First-principles data

Formula; Space group; Theory; Energy of mixing from HfTe3 and HfSe3 in the P-1 structure [meV/atom]
monoclinic Hf2TeSe5; Pm, monoclinic; HSE06+D3(BJ); -6.278